Calculations on the (11-20) surface of rhombohedral CsGeCl3 in R3m (11.6 Å film) with PBE yield a CBM depth below vacuum of 2.99 eV.
With PBE+D3(BJ), we obtain for a two-dimensional structure of rhombohedral BiSbSTe₂ in R3m (3-layer slab) (remark: doubtful) a CBM depth below vacuum of 4.03 eV.
Calculations on the rhombohedral AlInPAs(112̄0) surface in R3m (8.2 Å thick film) with PBEsol yield a CBM depth below vacuum of 4.03 eV.
With LDA, we obtain for the rhombohedral Sn₂CGe(112̄0) surface in R3m (5.8 Å thick film) a CBM depth below vacuum of 4.41 eV.